Simulation summary

We ran PET-OMat-S (machine-learned potential) on fluorite-type PtGa2 (Fm-3m, cubic) and found that its lowest zone-centre optic mode frequency (negative when imaginary) is 148.8 cm^-1. We ran PBEsol on Cd3SSe2 (Cm) and found that its mean atomic volume is 27 Å³/atom.